According to r²SCAN+rVV10 with HSE06 band edges, Fm-3m CsH(110) on Pm-3m LaAlO3(110) has a VBO (film − the substrate) of 1.20 eV and a CBO (film − the substrate) of -0.451 eV.
According to r²SCAN+rVV10, the rhombohedral PdCoO$_2$(01$\bar{1}$5)/tetragonal molybdenum monoboride (001) interface has a work of separation of 2.81 J m-2, a shortest interatomic distance across the interface of 1.42 angstrom and a V$_{CPD}$ of -0.476 eV.